Computed values

Calculations on Pt6 cluster adsorbed on clean RuAl(110) (most favorable lying-down configuration) with GGA-PBEsol yield a r_min(Pt-Pt) within the cluster of 2.57 Å, a d_min to surface Al of 2.35 Å, a net Bader charge of the cluster of -3.67 e, a net Hirshfeld spin moment of the cluster of 0.0 μB and a metal–support adhesion energy of the whole cluster, with the free cluster held in its adsorbed shape (positive if bound) of 18.72 eV.